Simulation summary

transition state in the aqueous cleavage of the Ge-H bond of GeH2(SiH3)-H (a cluster model of SiGe) by HF, 3 further explicit waters, etchant at 1 mol/L, direct path with no adduct; at this point: Ge-F forms, Ge-H breaks and 4 H transfers / ωB97M-V/SMD//B3LYP-D4 / WBI of the Ge–H bond to the leaving group: 0.46 / intrinsic atomic orbital partial charge on the central germanium atom: 0.48 e / IAO charge q(H) of the leaving atom: -0.23 e / WBI of the forming Ge–F bond: 0.29
zincblende aluminium arsenide [F4̄3m], Ga-on-Al substitution, charge q = 0, n_def = 1×10²⁰ cm⁻³ / r²SCAN + T-matrix and Boltzmann transport (remark: this method missed its lab check) / κL reduction at room temperature: 42 % / defect contribution to the thermal resistivity at room temperature: 7.1 m K/kW
Σ9 (114)[1-10] symmetric tilt grain boundary in CsCl-type NiAl / LAK + Landauer transport (remark: the same calculation in r2SCAN missed its lab check on pure metals' clean boundaries) / area-normalized resistance: 0.519 fΩ m² / electron reflection coefficient R (mean): 34.1 % / G/A (Landauer): 0.6584 ×10¹⁵ S/m²
gaseous IrBr(CO)3, name: bromotricarbonyliridium / ωB97M-V//ωB97X-D3(BJ) / change in cation energy upon geometry optimization from the neutral structure: -0.32 eV / ΔE_relax (anion, neutral geometry → anion geometry): -0.19 eV
neutral Ca atom interacting with a neutral Cd atom in vacuum, most stable electronic state found / scalar-relativistic r²SCAN / highest occupied molecular orbital (HOMO) energy at r = 2 Å: -3.35 eV / highest occupied molecular orbital (HOMO) energy at r = 2.2 Å: -3.16 eV / highest occupied molecular orbital (HOMO) energy at r = 2.4 Å: -2.98 eV / highest occupied molecular orbital (HOMO) energy at r = 2.6 Å: -3.35 eV / highest occupied molecular orbital (HOMO) energy at r = 2.8 Å: -3.41 eV / highest occupied molecular orbital (HOMO) energy at r = 3 Å: -3.48 eV
Gd-substituted AlN in the layered hexagonal phase, kept flat, with Gd at 16.7% cation-site occupancy, epitaxially strained to the (0001) plane of the wurtzite phase at -2% biaxial strain, single Al₄₀Gd₈N₄₈ SQS / HSE06 on r²SCAN+rVV10 geometries (remark: not checked against measurements) / ΔE relative to the wurtzite film: 542.8 meV per formula unit
RuAl [Pm-3m], Al migration by the vacancy mechanism, self-diffusion / r2SCAN (remark: a structure wasn't relaxed in its final electronic state) / relaxation volume in the lowest-energy state: -0.7 Å³ / transition-state relaxation volume: 1.4 Å³
aqueous [Zr(O2)(OH)2(H2O)2], roughly trigonal prismatic, singlet, ligand bound by 2 O; ligand, in any protonation state: peroxide / B3LYP-D4/C-PCM with 12 explicit outer waters / dav(Zr–O_ligand): 2.042 Å / mean zirconium–oxygen distance for coordinated OH⁻: 2.047 Å / ⟨r(Zr–OH2)⟩: 2.258 Å / number of H-bonds donated to outer-shell waters: 6 / number of hydrogen bonds donated to the solute by outer-shell water molecules: 6